Calculated properties

| compound | case | functional | remark | net Mo growth per cycle (400 °C) [atoms/nm²] | net Si growth per cycle (400 °C) [atoms/nm²] |
|---|---|---|---|---|---|
| thermal ALD of Mo5Si3 on Si-terminated Mo5Si3(110) from Mo((CH3)3CN)2(N(CH3)2)2, then SiH2Cl2 | doses: 10 Pa for 2 s then 100 Pa for 10 s, with 5 s purges | a mean-field microkinetic model on RPBE//rev-vdW-DF2 (worse than guessing on published processes) | this model missed its lab check; growth from the precursor alone may be false; the model has no sink for the precursor's carbon, so any that stays limits growth; some by-products' volatility is assumed; saturation is unsure, as dense layers rebuild the surface; no growth of Mo5Si3; that may be false, as this functional puts deposition too far uphill | 0.00 | 0.00 |